Calculated properties

crystal	system	functional	remark	energy of molecular adsorption, with negative values meaning bound [eV]
amorphous SiO2 with 4.1 OH per nm²	MoO2Cl2 adsorbed on a full inhibitor layer of pivalic acid (bound by tBuCOOH + OH* → C5H9O2* + H2O; 2.8 per nm²), less one molecule per cell,, 1.45 nm² cell	ωB97M-V//r²SCAN+rVV10	not checked against measurements; one patch of a glass that a learned potential made; the slab has a lower form	-0.71